Computed values

Task: estimate the a learned potential, harmonic, on a structure that the potential relaxed and DFT didn't result for monoclinic SICl [C2/c, No. 15].
Answer: lowest Γ-point optical phonon frequency from a machine-learned potential (negative if imaginary) -14 cm-1, ω_max(Γ) (MLIP, no LO-TO splitting) 536 cm-1, lowest cell-doubling zone-boundary phonon frequency (MLIP, imaginary modes shown as negative) -13 cm-1, largest imaginary phonon frequency from a machine-learning potential (given as negative, 0 if none) -14 cm-1 and phonon ω_max (MLIP) 538 cm-1

Q: What does a learned potential, harmonic, on a structure that the potential relaxed and DFT didn't give for cubic Ta2Hg2O7 [Fd-3m, No. 227]?
A: The lowest Γ-point optical phonon frequency from a machine-learned potential (negative if imaginary) is 36 cm-1, the ω_max(Γ) (MLIP, no LO-TO splitting) is 924 cm-1, the lowest cell-doubling zone-boundary phonon frequency (MLIP, imaginary modes shown as negative) is 37 cm-1, the largest imaginary phonon frequency from a machine-learning potential (given as negative, 0 if none) is 0 cm-1, the phonon ω_max (MLIP) is 929 cm-1 and the average phonon frequency from a machine-learning interatomic potential is 309 cm-1.

Task: estimate the a learned potential, harmonic, on a structure that the potential relaxed and DFT didn't result for cubic V2ZrH4 [Fd-3m, No. 227] (element: H).
Answer: lowest Γ-point optical phonon frequency from a machine-learned potential (negative if imaginary) 154 cm-1, ω_max(Γ) (MLIP, no LO-TO splitting) 1630 cm-1, lowest cell-doubling zone-boundary phonon frequency (MLIP, imaginary modes shown as negative) 99 cm-1, largest imaginary phonon frequency from a machine-learning potential (given as negative, 0 if none) 0 cm-1, phonon ω_max (MLIP) 1630 cm-1 and average phonon frequency from a machine-learning interatomic potential 844 cm-1

Task: estimate the a learned potential, harmonic, on a structure that the potential relaxed and DFT didn't result for tetragonal ordered AgIn0.5Ga0.5S2 [I-4, No. 82] (element: Ag).
Answer: lowest Γ-point optical phonon frequency from a machine-learned potential (negative if imaginary) 32 cm-1, ω_max(Γ) (MLIP, no LO-TO splitting) 361 cm-1, lowest cell-doubling zone-boundary phonon frequency (MLIP, imaginary modes shown as negative) 31 cm-1, largest imaginary phonon frequency from a machine-learning potential (given as negative, 0 if none) 0 cm-1, phonon ω_max (MLIP) 390 cm-1 and average phonon frequency from a machine-learning interatomic potential 192 cm-1

Q: What does a learned potential, harmonic, on a structure that the potential relaxed and DFT didn't give for LiLaTi2O6 [R3]?
A: The lowest Γ-point optical phonon frequency from a machine-learned potential (negative if imaginary) is 90 cm-1, the ω_max(Γ) (MLIP, no LO-TO splitting) is 849 cm-1, the lowest cell-doubling zone-boundary phonon frequency (MLIP, imaginary modes shown as negative) is 63 cm-1, the largest imaginary phonon frequency from a machine-learning potential (given as negative, 0 if none) is 0 cm-1, the phonon ω_max (MLIP) is 849 cm-1 and the average phonon frequency from a machine-learning interatomic potential is 350 cm-1.

Task: estimate the PET-OMAD, harmonic (on a structure that the potential relaxed and DFT didn't) result for tetragonal InBe2CuTe4 [I-4, No. 82].
Answer: lowest Γ-point optical phonon frequency from a machine-learned potential (negative if imaginary) 58 cm-1, ω_max(Γ) (MLIP, no LO-TO splitting) 476 cm-1, lowest cell-doubling zone-boundary phonon frequency (MLIP, imaginary modes shown as negative) 40 cm-1, largest imaginary phonon frequency from a machine-learning potential (given as negative, 0 if none) 0 cm-1, phonon ω_max (MLIP) 483 cm-1 and average phonon frequency from a machine-learning interatomic potential 193 cm-1

Task: estimate the a learned potential, harmonic, on a structure that the potential relaxed and DFT didn't result for hexagonal Sn2CuTl3S6 [P63, No. 173].
Answer: lowest Γ-point optical phonon frequency from a machine-learned potential (negative if imaginary) 28 cm-1, ω_max(Γ) (MLIP, no LO-TO splitting) 317 cm-1, lowest cell-doubling zone-boundary phonon frequency (MLIP, imaginary modes shown as negative) 19 cm-1, largest imaginary phonon frequency from a machine-learning potential (given as negative, 0 if none) 0 cm-1, phonon ω_max (MLIP) 318 cm-1 and average phonon frequency from a machine-learning interatomic potential 156 cm-1

Task: estimate the PET-MAD, harmonic, on a structure that the potential relaxed and DFT didn't result for YPd2Cd3 [P6/mmm] (element: Y).
Answer: lowest Γ-point optical phonon frequency from a machine-learned potential (negative if imaginary) -33 cm-1, ω_max(Γ) (MLIP, no LO-TO splitting) 237 cm-1, lowest cell-doubling zone-boundary phonon frequency (MLIP, imaginary modes shown as negative) -35 cm-1, largest imaginary phonon frequency from a machine-learning potential (given as negative, 0 if none) -35 cm-1 and phonon ω_max (MLIP) 248 cm-1

Q: What does PET-OMAD, harmonic, on a structure that the potential relaxed and DFT didn't give for Rb2BaO2 [I-42d] (element: Ba)?
A: The lowest Γ-point optical phonon frequency from a machine-learned potential (negative if imaginary) is 17 cm-1, the ω_max(Γ) (MLIP, no LO-TO splitting) is 377 cm-1, the lowest cell-doubling zone-boundary phonon frequency (MLIP, imaginary modes shown as negative) is -17 cm-1, the largest imaginary phonon frequency from a machine-learning potential (given as negative, 0 if none) is -17 cm-1 and the phonon ω_max (MLIP) is 389 cm-1.

Task: estimate the PET-OMAD, harmonic (on a structure that the potential relaxed and DFT didn't) result for tetragonal AgPd2H2 [I4/mmm, No. 139] (element: H).
Answer: lowest Γ-point optical phonon frequency from a machine-learned potential (negative if imaginary) 88 cm-1, ω_max(Γ) (MLIP, no LO-TO splitting) 553 cm-1, lowest cell-doubling zone-boundary phonon frequency (MLIP, imaginary modes shown as negative) 48 cm-1, largest imaginary phonon frequency from a machine-learning potential (given as negative, 0 if none) 0 cm-1, phonon ω_max (MLIP) 737 cm-1 and average phonon frequency from a machine-learning interatomic potential 279 cm-1

Q: What does a learned potential, harmonic, on a structure that the potential relaxed and DFT didn't give for tetragonal HfAuRb3F6 [P4/mbm, No. 127] (element: Rb)?
A: The lowest Γ-point optical phonon frequency from a machine-learned potential (negative if imaginary) is -42 cm-1, the ω_max(Γ) (MLIP, no LO-TO splitting) is 588 cm-1, the lowest cell-doubling zone-boundary phonon frequency (MLIP, imaginary modes shown as negative) is -54 cm-1, the largest imaginary phonon frequency from a machine-learning potential (given as negative, 0 if none) is -54 cm-1 and the phonon ω_max (MLIP) is 588 cm-1.

Q: What does a learned potential, harmonic, on a structure that the potential relaxed and DFT didn't give for hexagonal ZnPdLu [P-62m, No. 189]?
A: The lowest Γ-point optical phonon frequency from a machine-learned potential (negative if imaginary) is 66 cm-1, the ω_max(Γ) (MLIP, no LO-TO splitting) is 180 cm-1, the lowest cell-doubling zone-boundary phonon frequency (MLIP, imaginary modes shown as negative) is 30 cm-1, the largest imaginary phonon frequency from a machine-learning potential (given as negative, 0 if none) is 0 cm-1, the phonon ω_max (MLIP) is 195 cm-1 and the average phonon frequency from a machine-learning interatomic potential is 114 cm-1.

Q: What does a learned potential, harmonic, on a structure that the potential relaxed and DFT didn't give for orthorhombic BeCu [Cmcm, No. 63]?
A: The lowest Γ-point optical phonon frequency from a machine-learned potential (negative if imaginary) is 146 cm-1, the ω_max(Γ) (MLIP, no LO-TO splitting) is 607 cm-1, the lowest cell-doubling zone-boundary phonon frequency (MLIP, imaginary modes shown as negative) is 83 cm-1, the largest imaginary phonon frequency from a machine-learning potential (given as negative, 0 if none) is 0 cm-1, the phonon ω_max (MLIP) is 614 cm-1 and the average phonon frequency from a machine-learning interatomic potential is 302 cm-1.

Q: What does a learned potential, harmonic, on a structure that the potential relaxed and DFT didn't give for cubic Nb2BaSi3O12 [P213, No. 198]?
A: The lowest Γ-point optical phonon frequency from a machine-learned potential (negative if imaginary) is 54 cm-1, the ω_max(Γ) (MLIP, no LO-TO splitting) is 1149 cm-1, the lowest cell-doubling zone-boundary phonon frequency (MLIP, imaginary modes shown as negative) is 53 cm-1, the largest imaginary phonon frequency from a machine-learning potential (given as negative, 0 if none) is 0 cm-1, the phonon ω_max (MLIP) is 1155 cm-1 and the average phonon frequency from a machine-learning interatomic potential is 458 cm-1.

Q: What does a learned potential, harmonic, on a structure that the potential relaxed and DFT didn't give for LiMgIn [Pnma]?
A: The lowest Γ-point optical phonon frequency from a machine-learned potential (negative if imaginary) is 61 cm-1, the ω_max(Γ) (MLIP, no LO-TO splitting) is 327 cm-1, the lowest cell-doubling zone-boundary phonon frequency (MLIP, imaginary modes shown as negative) is 36 cm-1, the largest imaginary phonon frequency from a machine-learning potential (given as negative, 0 if none) is 0 cm-1, the phonon ω_max (MLIP) is 328 cm-1 and the average phonon frequency from a machine-learning interatomic potential is 182 cm-1.

Task: estimate the PET-MAD, harmonic (on a structure that the potential relaxed and DFT didn't) result for tetragonal LaSbTe4 [P4mm, No. 99].
Answer: lowest Γ-point optical phonon frequency from a machine-learned potential (negative if imaginary) -62 cm-1, ω_max(Γ) (MLIP, no LO-TO splitting) 167 cm-1, lowest cell-doubling zone-boundary phonon frequency (MLIP, imaginary modes shown as negative) -62 cm-1, largest imaginary phonon frequency from a machine-learning potential (given as negative, 0 if none) -62 cm-1 and phonon ω_max (MLIP) 168 cm-1

Task: estimate the a learned potential, harmonic, on a structure that the potential relaxed and DFT didn't result for orthorhombic Ni5LaSb3 [Cmcm, No. 63] (element: La).
Answer: lowest Γ-point optical phonon frequency from a machine-learned potential (negative if imaginary) 34 cm-1, ω_max(Γ) (MLIP, no LO-TO splitting) 285 cm-1, lowest cell-doubling zone-boundary phonon frequency (MLIP, imaginary modes shown as negative) 12 cm-1, largest imaginary phonon frequency from a machine-learning potential (given as negative, 0 if none) 0 cm-1, phonon ω_max (MLIP) 299 cm-1 and average phonon frequency from a machine-learning interatomic potential 155 cm-1

Task: estimate the a learned potential, harmonic, on a structure that the potential relaxed and DFT didn't result for orthorhombic Be3IrNiCo [Cmcm, No. 63] (element: Ni).
Answer: lowest Γ-point optical phonon frequency from a machine-learned potential (negative if imaginary) 103 cm-1, ω_max(Γ) (MLIP, no LO-TO splitting) 574 cm-1, lowest cell-doubling zone-boundary phonon frequency (MLIP, imaginary modes shown as negative) 71 cm-1, largest imaginary phonon frequency from a machine-learning potential (given as negative, 0 if none) 0 cm-1, phonon ω_max (MLIP) 578 cm-1 and average phonon frequency from a machine-learning interatomic potential 332 cm-1

Q: What does a learned potential, harmonic, on a structure that the potential relaxed and DFT didn't give for monoclinic Te6O11Cl2 [P21, No. 4]?
A: The lowest Γ-point optical phonon frequency from a machine-learned potential (negative if imaginary) is 30 cm-1, the ω_max(Γ) (MLIP, no LO-TO splitting) is 836 cm-1, the lowest cell-doubling zone-boundary phonon frequency (MLIP, imaginary modes shown as negative) is 10 cm-1, the largest imaginary phonon frequency from a machine-learning potential (given as negative, 0 if none) is 0 cm-1, the phonon ω_max (MLIP) is 849 cm-1 and the average phonon frequency from a machine-learning interatomic potential is 312 cm-1.

Task: estimate the PET-MAD, harmonic (on a structure that the potential relaxed and DFT didn't) result for K3BaHTe2 [I4mm] (element: Ba).
Answer: lowest Γ-point optical phonon frequency from a machine-learned potential (negative if imaginary) 49 cm-1, ω_max(Γ) (MLIP, no LO-TO splitting) 717 cm-1, lowest cell-doubling zone-boundary phonon frequency (MLIP, imaginary modes shown as negative) 30 cm-1, largest imaginary phonon frequency from a machine-learning potential (given as negative, 0 if none) 0 cm-1, phonon ω_max (MLIP) 782 cm-1 and average phonon frequency from a machine-learning interatomic potential 180 cm-1

Q: What does a learned potential, harmonic, on a structure that the potential relaxed and DFT didn't give for orthorhombic NiK2P2 [Cmcm, No. 63]?
A: The lowest Γ-point optical phonon frequency from a machine-learned potential (negative if imaginary) is 86 cm-1, the ω_max(Γ) (MLIP, no LO-TO splitting) is 492 cm-1, the lowest cell-doubling zone-boundary phonon frequency (MLIP, imaginary modes shown as negative) is 50 cm-1, the largest imaginary phonon frequency from a machine-learning potential (given as negative, 0 if none) is 0 cm-1, the phonon ω_max (MLIP) is 493 cm-1 and the average phonon frequency from a machine-learning interatomic potential is 181 cm-1.

Task: estimate the a learned potential, harmonic, on a structure that the potential relaxed and DFT didn't result for PdH [F-43m].
Answer: lowest Γ-point optical phonon frequency from a machine-learned potential (negative if imaginary) 958 cm-1, ω_max(Γ) (MLIP, no LO-TO splitting) 958 cm-1, lowest cell-doubling zone-boundary phonon frequency (MLIP, imaginary modes shown as negative) 77 cm-1, largest imaginary phonon frequency from a machine-learning potential (given as negative, 0 if none) 0 cm-1, phonon ω_max (MLIP) 1153 cm-1 and average phonon frequency from a machine-learning interatomic potential 551 cm-1

Q: What does a learned potential, harmonic, on a structure that the potential relaxed and DFT didn't give for LaRuIr2Ga2 [Cmmm]?
A: The lowest Γ-point optical phonon frequency from a machine-learned potential (negative if imaginary) is -40 cm-1, the ω_max(Γ) (MLIP, no LO-TO splitting) is 289 cm-1, the lowest cell-doubling zone-boundary phonon frequency (MLIP, imaginary modes shown as negative) is -14 cm-1, the largest imaginary phonon frequency from a machine-learning potential (given as negative, 0 if none) is -40 cm-1 and the phonon ω_max (MLIP) is 311 cm-1.

Task: estimate the PET-MAD, harmonic (on a structure that the potential relaxed and DFT didn't) result for orthorhombic ordered Na0.5Li0.5I [Pmn21, No. 31].
Answer: lowest Γ-point optical phonon frequency from a machine-learned potential (negative if imaginary) 18 cm-1, ω_max(Γ) (MLIP, no LO-TO splitting) 282 cm-1, lowest cell-doubling zone-boundary phonon frequency (MLIP, imaginary modes shown as negative) 11 cm-1, largest imaginary phonon frequency from a machine-learning potential (given as negative, 0 if none) 0 cm-1, phonon ω_max (MLIP) 301 cm-1 and average phonon frequency from a machine-learning interatomic potential 120 cm-1

Task: estimate the a learned potential, harmonic, on a structure that the potential relaxed and DFT didn't result for HgTe2O5 [P21].
Answer: lowest Γ-point optical phonon frequency from a machine-learned potential (negative if imaginary) 40 cm-1, ω_max(Γ) (MLIP, no LO-TO splitting) 790 cm-1, lowest cell-doubling zone-boundary phonon frequency (MLIP, imaginary modes shown as negative) 24 cm-1, largest imaginary phonon frequency from a machine-learning potential (given as negative, 0 if none) 0 cm-1, phonon ω_max (MLIP) 833 cm-1 and average phonon frequency from a machine-learning interatomic potential 308 cm-1

Task: estimate the a learned potential, harmonic, on a structure that the potential relaxed and DFT didn't result for monoclinic ordered W0.5Mo0.5O3 [Pc, No. 7].
Answer: lowest Γ-point optical phonon frequency from a machine-learned potential (negative if imaginary) 70 cm-1, ω_max(Γ) (MLIP, no LO-TO splitting) 1056 cm-1, lowest cell-doubling zone-boundary phonon frequency (MLIP, imaginary modes shown as negative) 47 cm-1, largest imaginary phonon frequency from a machine-learning potential (given as negative, 0 if none) 0 cm-1, phonon ω_max (MLIP) 1057 cm-1 and average phonon frequency from a machine-learning interatomic potential 414 cm-1

Task: estimate the a learned potential, harmonic, on a structure that the potential relaxed and DFT didn't result for orthorhombic Ga4NiY [Cmcm, No. 63] (element: Ni).
Answer: lowest Γ-point optical phonon frequency from a machine-learned potential (negative if imaginary) 73 cm-1, ω_max(Γ) (MLIP, no LO-TO splitting) 281 cm-1, lowest cell-doubling zone-boundary phonon frequency (MLIP, imaginary modes shown as negative) 41 cm-1, largest imaginary phonon frequency from a machine-learning potential (given as negative, 0 if none) 0 cm-1, phonon ω_max (MLIP) 282 cm-1 and average phonon frequency from a machine-learning interatomic potential 152 cm-1

Task: estimate the a learned potential, harmonic, on a structure that the potential relaxed and DFT didn't result for Y2Ge2O7 [P41212].
Answer: lowest Γ-point optical phonon frequency from a machine-learned potential (negative if imaginary) 67 cm-1, ω_max(Γ) (MLIP, no LO-TO splitting) 918 cm-1, lowest cell-doubling zone-boundary phonon frequency (MLIP, imaginary modes shown as negative) 39 cm-1, largest imaginary phonon frequency from a machine-learning potential (given as negative, 0 if none) 0 cm-1, phonon ω_max (MLIP) 935 cm-1 and average phonon frequency from a machine-learning interatomic potential 391 cm-1

Q: What does a learned potential, harmonic, on a structure that the potential relaxed and DFT didn't give for tetragonal MoZrGe [I4/mmm, No. 139] (element: Mo)?
A: The lowest Γ-point optical phonon frequency from a machine-learned potential (negative if imaginary) is 118 cm-1, the ω_max(Γ) (MLIP, no LO-TO splitting) is 268 cm-1, the lowest cell-doubling zone-boundary phonon frequency (MLIP, imaginary modes shown as negative) is -85 cm-1, the largest imaginary phonon frequency from a machine-learning potential (given as negative, 0 if none) is -85 cm-1 and the phonon ω_max (MLIP) is 291 cm-1.

Task: estimate the a learned potential, harmonic, on a structure that the potential relaxed and DFT didn't result for cubic Co3Zr3Sb4 [I-43d, No. 220] (element: Sb).
Answer: lowest Γ-point optical phonon frequency from a machine-learned potential (negative if imaginary) -41 cm-1, ω_max(Γ) (MLIP, no LO-TO splitting) 281 cm-1, lowest cell-doubling zone-boundary phonon frequency (MLIP, imaginary modes shown as negative) -12 cm-1, largest imaginary phonon frequency from a machine-learning potential (given as negative, 0 if none) -41 cm-1 and phonon ω_max (MLIP) 282 cm-1

Task: estimate the PET-MAD, harmonic (on a structure that the potential relaxed and DFT didn't) result for hexagonal In2Mg3Ba [P6/mmm, No. 191] (element: Ba).
Answer: lowest Γ-point optical phonon frequency from a machine-learned potential (negative if imaginary) 68 cm-1, ω_max(Γ) (MLIP, no LO-TO splitting) 281 cm-1, lowest cell-doubling zone-boundary phonon frequency (MLIP, imaginary modes shown as negative) 21 cm-1, largest imaginary phonon frequency from a machine-learning potential (given as negative, 0 if none) 0 cm-1, phonon ω_max (MLIP) 281 cm-1 and average phonon frequency from a machine-learning interatomic potential 126 cm-1

Task: estimate the PET-OMat, harmonic, on a structure that the potential relaxed and DFT didn't result for monoclinic VUTlO6 [P21/c, No. 14].
Answer: lowest Γ-point optical phonon frequency from a machine-learned potential (negative if imaginary) 20 cm-1, ω_max(Γ) (MLIP, no LO-TO splitting) 963 cm-1, lowest cell-doubling zone-boundary phonon frequency (MLIP, imaginary modes shown as negative) 15 cm-1, largest imaginary phonon frequency from a machine-learning potential (given as negative, 0 if none) 0 cm-1, phonon ω_max (MLIP) 974 cm-1 and average phonon frequency from a machine-learning interatomic potential 318 cm-1